| Compound | Space group | Method | Result |
|---|---|---|---|
| Sr3In4Al2 | C2/m, #12 | r²SCAN | elastic constant (C44) 31.2 GPa; elastic constant (C55) 21.1 GPa; elastic constant (C66) 34.3 GPa; elastic constant (C15) -0.1 GPa; elastic constant (C25) -3.6 GPa; elastic constant (C35) -12.1 GPa |
| Au2AlTe3 | Cc, #9 | r2SCAN+rVV10 | elastic constant (C11) 82.7 GPa; elastic constant (C12) 49.3 GPa; elastic constant (C13) 46.6 GPa; elastic constant (C22) 86.9 GPa; elastic constant (C23) 46.7 GPa; elastic constant (C33) 85.4 GPa |
| Cs3Mo2O6F3 | P63/mmc | r²SCAN | elastic constant (C11) 42.8 GPa; elastic constant (C12) 21.1 GPa; elastic constant (C13) 13.3 GPa; elastic constant (C33) 40.8 GPa; elastic constant (C44) 12.0 GPa |
| C4H10N16O8 | P-1, #2 | r2SCAN+rVV10 | elastic constant (C44) 8.3 GPa; elastic constant (C55) 9.7 GPa; elastic constant (C66) 2.7 GPa; elastic constant (C14) 2.2 GPa; elastic constant (C15) 1.2 GPa; elastic constant (C16) -2.0 GPa |
| Ti4VSiSb2 | I4/mcm, #140 | r²SCAN | elastic constant (C11) 241 GPa; elastic constant (C12) 92.4 GPa; elastic constant (C13) 61.8 GPa; elastic constant (C33) 241 GPa; elastic constant (C44) 60.2 GPa; elastic constant (C66) 88.2 GPa |
| FeCo2Pt6 | Fmmm, #69 | r²SCAN | elastic constant (C44) 104 GPa; elastic constant (C55) 163 GPa; elastic constant (C66) 104 GPa |
| Pd4CuSb | Cmmm | r²SCAN | elastic constant (C11) 237 GPa; elastic constant (C12) 154 GPa; elastic constant (C13) 82.3 GPa; elastic constant (C22) 179 GPa; elastic constant (C23) 154 GPa; elastic constant (C33) 240 GPa |
| monoclinic CoGe | - | r²SCAN | elastic constant (C11) 246 GPa; elastic constant (C12) 117 GPa; elastic constant (C13) 93.0 GPa; elastic constant (C22) 320 GPa; elastic constant (C23) 121 GPa; elastic constant (C33) 337 GPa |
| Cu2NiMn3O8 | R-3m, #166 | r2SCAN+U | elastic constant (C11) 257 GPa; elastic constant (C12) 127 GPa; elastic constant (C13) 126 GPa; elastic constant (C33) 278 GPa; elastic constant (C44) 49.5 GPa; elastic constant (C14) 15.8 GPa |
| Ca4NiCu3 | Pmm2 | r²SCAN | elastic constant (C44) 25.9 GPa; elastic constant (C55) 27.4 GPa; elastic constant (C66) 24.0 GPa |
| MoB2O6 | Ibam, #72 | r²SCAN | elastic constant (C44) 19.5 GPa; elastic constant (C55) 16.3 GPa; elastic constant (C66) 28.6 GPa |
| Ca2BiFeO6 | C2/m, #12 | r2SCAN+U | elastic constant (C46) -0.8 GPa |